Computed values

According to DFT (r2SCAN), YScPdZn (space group P4mm) has a width of the hyperbolic frequency range of 0.00 eV and an average imaginary part of the interband relative permittivity (800–2500 nm) of 32.
At the DFT (r2SCAN) level, YIr$_{2}$Al$_{2}$ (space group No. 139) shows a width of the hyperbolic frequency range of 0.00 eV and an average imaginary part of the interband relative permittivity (800–2500 nm) of 32.
According to r²SCAN+rVV10, PdGe4 (space group P4/nbm) has a width of the hyperbolic frequency range of 0.00 eV and an average imaginary part of the interband relative permittivity (800–2500 nm) of 61.
According to DFT (r2SCAN), Ca$_{3}$CuGa$_{3}$ (space group No. 12) has a width of the hyperbolic frequency range of 0.00 eV and an average imaginary part of the interband relative permittivity (800–2500 nm) of 30.
According to DFT (r2SCAN), Cu$_{3}$Zn$_{4}$Ga (space group No. 51) has a width of the hyperbolic frequency range of 0.00 eV and an average imaginary part of the interband relative permittivity (800–2500 nm) of 36.
According to r²SCAN+rVV10, In$_{3}$Te (space group No. 59) has a width of the hyperbolic frequency range of 0.00 eV and an average imaginary part of the interband relative permittivity (800–2500 nm) of 61.
At the DFT (r2SCAN) level, Sc$_{3}$P$_{2}$Se (space group No. 194) shows a width of the hyperbolic frequency range of 0.50 eV and an average imaginary part of the interband relative permittivity (800–2500 nm) of 11.
According to DFT (r2SCAN), Sr2Zn6Sn3 (space group P-62m) has a width of the hyperbolic frequency range of 0.07 eV and an average imaginary part of the interband relative permittivity (800–2500 nm) of 18.